First-principles data

(001)-oriented CoNb$_2$ surface [I4/mcm], no spin by DFT-r2SCAN => specific surface energy 2.74 J/m2
(01$\bar{1}$2)-oriented skutterudite Ir$_2$Se$_3$Sn$_3$ surface [R$\bar{3}$] by DFT-r2SCAN (remark: may be polar) => specific surface energy 1.13 J/m2